With r2SCAN with HSE06 band edges, we obtain for LaTe on α-Ga2O3(0001) (remark: this method failed its lab check) an electron barrier of 1.21 eV and a hole barrier of 3.42 eV.

Calculations on C49-TiSi2 on a Si(001) substrate, with In segregated at the interface with r2SCAN with HSE06 band edges (remark: this method failed its lab check) yield an electron barrier of 0.64 eV and a hole barrier of 0.48 eV.

Calculations on the interface of Ti(0001) on 4H-SiC(0001) with r2SCAN (remark: the cell has a built-in field; an idealized interface; this method failed its lab check on Si and Ge) yield an electron barrier of 0.95 eV and a hole barrier of 1.65 eV.

Calculations on RhO2 on 4H-SiC(0001) with r2SCAN with HSE06 band edges (remark: this method failed its lab check) yield an electron barrier of 1.64 eV and a hole barrier of 1.49 eV.

With r2SCAN+rVV10 with HSE06 band edges, we obtain for single-layer HfSe2 in contact with graphite (remark: this method failed a lab check: a barrier's change between two contacts, against spectra) an electron barrier of 0.217 eV and a hole barrier of 0.919 eV.

With r2SCAN with HSE06 band edges, we obtain for Ti2Pd3 on a GaN(10-10) substrate (remark: this method failed its lab check) an electron barrier of 0.65 eV and a hole barrier of 2.50 eV.

With r2SCAN+rVV10 with HSE06 band edges, we obtain for the P4/mmm TiAl(101)/P-1 In4Sn3O12(001) interface (remark: this method failed a lab check: a barrier's change between two metals on one substrate) an electron barrier of -0.59 eV and a hole barrier of 3.37 eV.

With r2SCAN+rVV10 with HSE06 band edges, we obtain for an Al3Sc(111)/SnO2(110) stack an electron barrier of -0.53 eV.

Calculations on R-3m LiPb(11-20) on P-4m2 CdZnTe2(112) [zincblende (110)] with r2SCAN+rVV10 with HSE06 band edges (remark: this method failed a lab check: a barrier's change between two metals on one substrate) yield an electron barrier of 0.70 eV and a hole barrier of 0.83 eV.

Calculations on Ti5Si3 on a Si(111) substrate, with Y segregated at the interface with r2SCAN with HSE06 band edges (remark: this method failed its lab check) yield an electron barrier of 0.29 eV and a hole barrier of 0.83 eV.

With r2SCAN+rVV10 with HSE06 band edges, we obtain for a Ni(111)/CaO(110) stack an electron barrier of 2.37 eV.

With r2SCAN+rVV10 with HSE06 band edges, we obtain for the Pa-3 CuS2(110)/Ama2 Sr2SnS4(010) interface (remark: this method failed a lab check: a barrier's change between two metals on one substrate) an electron barrier of 2.49 eV and a hole barrier of 1.10 eV.

Calculations on WNi4 on a Si(001) substrate with r2SCAN with HSE06 band edges (remark: this method failed its lab check) yield an electron barrier of 0.56 eV and a hole barrier of 0.55 eV.

Calculations on the P6_3/mmc Hf(10-11)/Pnnm RuSb2(010) interface with r2SCAN+rVV10 with HSE06 band edges (remark: this method failed a lab check: a barrier's change between two metals on one substrate) yield an electron barrier of -0.11 eV and a hole barrier of 0.63 eV.

Calculations on a Co(0001)/SrO(001) stack with r2SCAN+rVV10 with HSE06 band edges yield an electron barrier of 2.29 eV.

With r2SCAN+rVV10 with HSE06 band edges, we obtain for single-layer WS2 in contact with NiSi2(111) (remark: this method failed a lab check: a barrier's change between two contacts, against spectra) an electron barrier of 0.773 eV and a hole barrier of 1.293 eV.

With r2SCAN with HSE06 band edges, we obtain for TaTe2 on SiGe(110) (remark: this method failed its lab check) an electron barrier of 0.53 eV and a hole barrier of 0.50 eV.

With r2SCAN with HSE06 band edges, we obtain for Ca2In on an AlN(000-1) substrate (remark: this method failed its lab check) an electron barrier of 2.79 eV and a hole barrier of 2.82 eV.

With r2SCAN+rVV10 with HSE06 band edges, we obtain for single-layer antimonene in contact with Td-WTe2 (remark: this method failed a lab check: a barrier's change between two contacts, against spectra) an electron barrier of 1.317 eV and a hole barrier of 0.152 eV.

Calculations on TaV2 on an AlGaN2(000-1) substrate with r2SCAN with HSE06 band edges (remark: this method failed its lab check) yield an electron barrier of 2.22 eV and a hole barrier of 1.96 eV.

Calculations on Sc3Si5 on a ZnSe(001) substrate with r2SCAN with HSE06 band edges (remark: this method failed a lab check: a barrier's change between two contacts on one III–V crystal; this method failed a lab check: a barrier's change between two nitrides or other such compounds on Si or Ge) yield an electron barrier of 0.49 eV and a hole barrier of 1.80 eV.

Calculations on Os(0001) on HfO2(101) (tetragonal zirconia structure) with r2SCAN+rVV10 with HSE06 band edges yield an electron barrier of 2.81 eV.

Calculations on the Fm-3m TaN(100)/P6_3mc CdSe(10-10) interface with r2SCAN+rVV10 with HSE06 band edges (remark: this method failed a lab check: a barrier's change between two metals on one substrate) yield an electron barrier of 0.16 eV and a hole barrier of 1.30 eV.

Calculations on VNi2Ga on a N-terminated diamond(001) substrate with r2SCAN with HSE06 band edges (remark: this method failed its lab check) yield an electron barrier of 3.48 eV and a hole barrier of 1.82 eV.

Calculations on C49-TiSi2 on Si(111), with segregated Pd with r2SCAN with HSE06 band edges (remark: this method failed its lab check) yield an electron barrier of 0.59 eV and a hole barrier of 0.53 eV.

With r2SCAN with HSE06 band edges, we obtain for Zr2Si on a Si(111) substrate, with Pt segregated at the interface (remark: this method failed its lab check) an electron barrier of 0.54 eV and a hole barrier of 0.58 eV.

With r2SCAN+rVV10 with HSE06 band edges, we obtain for the Cmce CoGe2(201)/R-3m Ba3As2O8(01-12) interface (remark: this method failed a lab check: a barrier's change between two metals on one substrate) an electron barrier of 2.19 eV and a hole barrier of 4.08 eV.

With r2SCAN+rVV10 with HSE06 band edges, we obtain for Ag(111) on ZnF2(100) (rutile structure) an electron barrier of 0.89 eV.

With r2SCAN with HSE06 band edges, we obtain for NbCrN on an AlGaAs2(001) substrate (remark: this method failed its lab check) an electron barrier of 0.77 eV and a hole barrier of 0.97 eV.

Calculations on Ta on an AlGaN2(0001) substrate with r2SCAN with HSE06 band edges (remark: this method failed its lab check) yield an electron barrier of 1.55 eV and a hole barrier of 2.63 eV.

Calculations on a Pd(001)/LiF(001) stack with r2SCAN+rVV10 with HSE06 band edges yield an electron barrier of 6.83 eV.

Calculations on the Pm-3m PdCu3(100)/P-3m1 Hf2N2S(01-11) interface with r2SCAN+rVV10 with HSE06 band edges (remark: this method failed a lab check: a barrier's change between two metals on one substrate) yield an electron barrier of 0.60 eV and a hole barrier of 1.15 eV.